Li3RuZn2 [P4/mmm] | r2SCAN | density 4.36 g/cm³ | energy above competing phases 87 meV/atom | cohesive energy 2.38 eV/atom | states at Fermi level 0.46 per eV per atom
Li4NdPt2 [P42/mnm] | PBEsol | density 7.89 g/cm³ | states at Fermi level 0.29 per eV per atom
BaIr [Cmcm], treated as non-magnetic | r2SCAN | density 8.84 g/cm³ | cohesive energy 4.87 eV/atom | states at Fermi level 0.48 per eV per atom
WCl4 [Ccc2] | r2SCAN+U+rVV10 | density 4.28 g/cm³ [measured: WCl4 (C2/m): density 4.624 g/cm³]
LiH2PO4 [P21] | r2SCAN | density 2.28 g/cm³ | energy above competing phases 65 meV/atom | cohesive energy 4.52 eV/atom [measured: LiH2PO4 (Pna21): density 2.03 g/cm³]
Tl3ScO3 [P21/m] | r2SCAN+rVV10 | density 9.10 g/cm³ | energy above competing phases 14 meV/atom | cohesive energy 4.65 eV/atom
LaMn2CAs [Cmcm] | r2SCAN | density 6.51 g/cm³ | energy above competing phases 191 meV/atom | cohesive energy 4.77 eV/atom | states at Fermi level 0.03 per eV per atom
K2ZrGe2O7 [C2/c] | r2SCAN | density 4.08 g/cm³ | energy above competing phases -43 meV/atom | cohesive energy 5.35 eV/atom
Rb4OI2 [I4/mmm] | PBE | density 3.45 g/cm³ | energy above competing phases -3 meV/atom | cohesive energy 2.56 eV/atom
CoF2·2H2O [C2/m] | r2SCAN+rVV10 | density 3.04 g/cm³ | cohesive energy 3.89 eV/atom
BiNiO(AsO4) [P-1] | r2SCAN+U | density 6.71 g/cm³ | energy above competing phases -12 meV/atom
ZnThTa2O8 [P2] | r2SCAN | density 8.58 g/cm³ | cohesive energy 6.92 eV/atom
TlPb3 [Pm-3m] | r2SCAN | density 11.15 g/cm³ | energy above competing phases -8 meV/atom | states at Fermi level 0.44 per eV per atom
Fe3Co4Al [R-3m] | r2SCAN | density 7.81 g/cm³ | energy above competing phases -5 meV/atom | cohesive energy 4.87 eV/atom | states at Fermi level 0.15 per eV per atom
B4CS4 [I-4] | r2SCAN | density 2.99 g/cm³ | energy above competing phases 76 meV/atom | cohesive energy 5.26 eV/atom
CsNiO2 [Cmce] | PBE+U | density 4.67 g/cm³